{"compound": "GaAl4P2As3", "space_group": "I-4m2", "method": "r²SCAN", "a [angstrom]": 3.954, "lattice parameter c [angstrom]": 27.97, "crystallographic density D_x [g cm⁻³]": 3.526, "mean nearest-neighbor separation [angstrom]": 2.416}
{"compound": "Au1 K5 O2 Te1", "space_group": "P4/mmm", "method": "r²SCAN", "a [angstrom]": 5.385, "lattice parameter c [angstrom]": 9.243, "crystallographic density D_x [g cm⁻³]": 3.420, "mean nearest-neighbor separation [angstrom]": 2.561}
{"compound": "rock-salt ScS", "space_group": "Fm-3m", "method": "r²SCAN", "a [angstrom]": 5.208, "crystallographic density D_x [g cm⁻³]": 3.621, "mean nearest-neighbor separation [angstrom]": 2.604, "shortest Sc–X distance (X in the first shell) [angstrom]": 2.604, "maximum distance from Sc to its first-shell neighbors [angstrom]": 2.604, "expt.": "a = 5.19 Å (NaCl type, 298 K), density = 3.66 g/cm³ (x-ray)"}
{"compound": "AgBi3S6", "space_group": "P-1", "system": "-0.8% uniaxial strain along [010]", "method": "r²SCAN", "a [angstrom]": 4.250, "b-axis lattice constant [angstrom]": 6.897, "lattice parameter c [angstrom]": 8.794, "crystallographic density D_x [g cm⁻³]": 6.210, "mean nearest-neighbor separation [angstrom]": 2.577, "shortest S–X distance (X in the first shell) [angstrom]": 2.395}
{"compound": "Ca1 Ge4 Ir4 Sr1", "space_group": "Cmmm", "method": "r²SCAN", "a [angstrom]": 5.910, "b-axis lattice constant [angstrom]": 10.56, "lattice parameter c [angstrom]": 5.912, "crystallographic density D_x [g cm⁻³]": 10.69, "mean nearest-neighbor separation [angstrom]": 2.613, "shortest Ge–X distance (X in the first shell) [angstrom]": 2.455}
{"compound": "Mo1 S5 Se3 W3", "space_group": "P3m1", "method": "r²SCAN+D3(BJ)", "a [angstrom]": 3.216, "lattice parameter c [angstrom]": 25.30, "crystallographic density D_x [g cm⁻³]": 7.658, "mean nearest-neighbor separation [angstrom]": 2.437, "shortest Mo–X distance (X in the first shell) [angstrom]": 2.411, "maximum distance from Mo to its first-shell neighbors [angstrom]": 2.412}
{"compound": "C1 Ge2 Sn1", "space_group": "R3m", "system": "biaxial ε_∥ = +1%, (0001) plane", "method": "r²SCAN", "a [angstrom]": 3.819, "lattice parameter c [angstrom]": 18.71, "crystallographic density D_x [g cm⁻³]": 5.819, "mean nearest-neighbor separation [angstrom]": 2.173, "shortest Ge–X distance (X in the first shell) [angstrom]": 1.999, "maximum distance from Ge to its first-shell neighbors [angstrom]": 2.641}
{"compound": "elpasolite Cs2NaLuCl6", "method": "HSE06", "a [angstrom]": 10.77, "crystallographic density D_x [g cm⁻³]": 3.601, "mean nearest-neighbor separation [angstrom]": 2.855, "expt.": "a = 10.655 Å (elpasolite (cubic K2NaAlF6 type), powder X-ray diffraction)"}